Calculated properties

Within r2SCAN, a (101)-oriented surface of tetragonal YRuSb₂ (P4/nmm, No. 129) (thickness t = 11.8 Å) is found to have a mean nearest-neighbour distance of 2.759 angstrom, a slab thickness between the outermost nuclei of 11.37 angstrom and a minimum nearest-neighbour distance of 2.531 angstrom.
Within PBEsol, a (10-11) film of Fe₄Ni (t_film ≈ 8 Å, surface ∥ parent {733}_cubic, outermost Fe → Ru) is found to have a mean nearest-neighbour distance of 2.366 angstrom, a separation of the outermost nuclei along the surface normal of 8.308 angstrom and a substituent–host NN distance in the slab of 2.354 angstrom.
The (100) surface of Co2PtNi3Al6 (P2/m) (18.3 Å film) was studied in r2SCAN, where its mean nearest-neighbour distance equals 2.472 angstrom, its slab thickness between the outermost nuclei equals 16.66 angstrom and its minimum nearest-neighbour distance equals 2.419 angstrom.
Within r2SCAN, a (001)-oriented surface of tetragonal CaMg₄Au₂ (P4₂/mnm, No. 136) (thickness t = 11.1 Å) is found to have a mean nearest-neighbour distance of 2.779 angstrom, a slab thickness between the outermost nuclei of 8.898 angstrom and a minimum nearest-neighbour distance of 2.681 angstrom.